Q: What does B2GP-PLYP-D3(BJ)//ωB97X-D3(BJ) give for the gas-phase dissociative electron attachment e⁻ + TiCl3(OMe) → TiCl3 + OCH3⁻ (remark: not checked against measurements)?
A: The minimum energy thermochemically required for the reaction at 0 K is 2.79 eV.

Q: What does CCSD(T)//ωB97X-D3(BJ) give for the gas-phase ion-pair formation e⁻ + GeH2(OMe) → GeH2⁻ + OCH3⁺ (rearranged) + e⁻ (remark: not checked against measurements)?
A: The minimum energy thermochemically required for the reaction at 0 K is 8.74 eV.

Q: What does r2SCAN-D4//ωB97X-D3(BJ) give for the gas-phase ion-pair dissociation e⁻ + Ge(SiCl₃)Cl₃ → Ge(SiCl₃)Cl₂⁺ + Cl⁻ + e⁻ (remark: not checked against measurements)?
A: The minimum energy thermochemically required for the reaction at 0 K is 7.99 eV.

Q: What does PBE0-D3(BJ)//ωB97X-D3(BJ) give for the gas-phase dissociative ionization e⁻ + NbO(OMe) → NbO⁺ + OCH3 + 2 e⁻ (remark: not checked against measurements)?
A: The minimum energy thermochemically required for the reaction at 0 K is 11.23 eV.